Computed values

HSE06 on r2SCAN geometries run on silicon [Fd-3m], Re on Si's site at the 90° Shockley partial, Burgers vector 1/6⟨112⟩, line along ⟨110⟩, glide plane (111), core structure: glide set, with the double-period reconstruction, one defect per 15.4 Å of line (remark: the same calculation in r2SCAN missed its lab check) finished: Eb to the dislocation (q = -1, Eb > 0 attractive) = 1.09 eV, Eb to the dislocation (q = 0, Eb > 0 attractive) = 0.94 eV
dielectric-dependent r2SCAN hybrid on r2SCAN geometries run on silicon carbide [F-43m], interstitial He at the Si core of the 90° Shockley partial, Burgers vector 1/6⟨112⟩, line along ⟨110⟩, glide plane (111), core structure: glide set, with the double-period reconstruction, one defect per 12.3 Å of line (remark: the same calculation in r2SCAN missed its lab check in Si) finished: Eb to the dislocation (q = 0, Eb > 0 attractive) = 1.15 eV
DFT (r2SCAN) run on gallium arsenide [F-43m], Cr on Ga's site at the Ga core of the perfect 60° dislocation, Burgers vector 1/2⟨110⟩, line along ⟨110⟩, glide plane (111), core structure: glide set, with a 5/7 ring and a single period, one defect per 16.0 Å of line (remark: this method missed its lab check in Si; includes the potential of a charged line, which depends on the cell) finished: defect–dislocation binding energy at EF = EV + 0.16 eV, positive for attraction = 0.61 eV, defect–dislocation binding energy at EF = EV + 0.72 eV, positive for attraction = 0.87 eV
DFT (r2SCAN) run on gallium nitride [P6_3mc], interstitial Mg at the threading edge (a-type) dislocation, Burgers vector 1/3⟨11-20⟩, line along [0001], glide plane (1-100), core structure: 8 ring, one defect per 10.4 Å of line (remark: this method missed its lab check in Si; the clean core has a lower form, which was corrected for; the core shifts or is rebuilt, so it depends on the defects' spacing) finished: Eb to the dislocation (Eb > 0 attractive), EF at midgap, q_core = +1, q_bulk = +2 = 4.04 eV